Simulation summary

ZrSiC2 (P3m1) | GLLB-SC | hole mass (harmonic mean over directions): 0.477 m_e
Ba2HfSe4 (I4/mmm) | mBJ | hole mass (harmonic mean over directions): 0.876 m_e
Sr$_3$GeO (Imma) | r2SCAN | hole mass (harmonic mean over directions): 0.130 m_e
Hf$_3$S$_4$Se$_2$ (Cm) | HSE06+D3(BJ) | hole mass (harmonic mean over directions): 0.594 m_e
Zr$_3$Si$_4$C$_7$ (R3m) | r2SCAN | hole mass (harmonic mean over directions): 1.682 m_e
MoTeSe (Cm) | TASK | hole mass (harmonic mean over directions): 1.125 m_e
Cs$_3$La$_3$S$_3$Te$_2$Se (Cm) | BEEF-vdW | hole mass (harmonic mean over directions): 0.825 m_e
ordered Ge$_{0.5}$Sn$_{0.5}$S$_2$ (I$\bar{4}$) | PBEsol | hole mass (harmonic mean over directions): 0.566 m_e | shear modulus (Hill average): 10.16 GPa | Young's modulus (Hill average): 25.40 GPa | elastic constant C11: 31.29 GPa | elastic constant C12: 0.27 GPa
AlAsO$_4$ (Cmmm) | OFR2 | hole mass (harmonic mean over directions): 1.266 m_e
Ba$_2$MgS$_2$Cl$_2$ (I4/mmm) | HSE06 | hole mass (harmonic mean over directions): 0.765 m_e
Ag$_2$TaNb$_5$O$_{16}$ (P1) | vdW-DF2 | hole mass (harmonic mean over directions): 2.019 m_e
AlB$_2$N$_2$P (I$\bar{4}$m2) | WC | hole mass (harmonic mean over directions): 0.392 m_e
BaSnTe$_2$ (R$\bar{3}$m) | PBEsol (remark: doubtful) | hole mass (harmonic mean over directions): 0.310 m_e
La$_4$N$_2$O$_3$ (C2/m) | PBEsol | hole mass (harmonic mean over directions): 1.286 m_e | shear modulus (Hill average): 37.20 GPa | Young's modulus (Hill average): 98.44 GPa | Poisson's ratio (Hill average): 0.323 | longitudinal speed of sound in a polycrystal: 4.793 km/s
Hg$_4$At$_3$Br$_5$ (Cm) | optB88-vdW | hole mass (harmonic mean over directions): 0.739 m_e
CaZrO$_3$ (R3c) | r2SCAN | hole mass (harmonic mean over directions): 2.257 m_e
RbK3Na4S4 (I4mm) | PBEsol (remark: doubtful) | hole mass (harmonic mean over directions): 1.431 m_e
Mg3SnTe4 (I-42m) | r2SCAN | hole mass (harmonic mean over directions): 0.629 m_e
Cd$_2$Si$_2$P$_3$As (C2) | PBEsol | hole mass (harmonic mean over directions): 0.223 m_e | shear modulus (Hill average): 38.19 GPa | Young's modulus (Hill average): 98.59 GPa | highest zone-centre vibration of the computed cell: 472.9 cm⁻¹ | Poisson's ratio (Hill average): 0.291 | longitudinal speed of sound in a polycrystal: 5.473 km/s
Al$_8$P$_4$As$_3$Sb (P3m1) | r2SCAN | hole mass (harmonic mean over directions): 0.293 m_e
K$_2$BaSrSb$_2$ (P$\bar{4}$m2) | PBEsol | hole mass (harmonic mean over directions): 1.085 m_e | shear modulus (Hill average): 10.51 GPa | Young's modulus (Hill average): 27.15 GPa | elastic constant C11: 35.36 GPa | elastic constant C12: 16.73 GPa
Mg$_5$SSe$_3$Te (R3m) | r2SCAN | hole mass (harmonic mean over directions): 0.521 m_e
PbSb2O6-type CaSb$_2$O$_6$, -3% biaxial strain in the (0001) plane | rev-vdW-DF2 (remark: doubtful) | hole mass (harmonic mean over directions): 3.433 m_e
FrBaF3 (R3c) | N12 (remark: doubtful) | hole mass (harmonic mean over directions): 1.934 m_e